SnS2 (space group Fd-3m) (-3.6% uniaxial strain along [001], other dimensions held) was studied in GGA-PBEsol, where its strain energy per atom equals 6.507 meV per atom and its uniaxial stress σ (positive in tension) equals -2.555 GPa. Sc3GaAlN5 (space group #160) (-1.5% uniaxial strain along [0001]) was studied in r²SCAN, where its strain energy per atom equals 2.519 meV per atom and its uniaxial stress σ (positive in tension) equals -4.100 GPa.